r2SCAN+rVV10 run on CoNi2Al3 (P-3m1), Sn_Al defect (next to 2 Co and 6 Ni), substitution level 1/18 finished: DOS within ~0.4 eV of EF = 0.563 states/eV per atom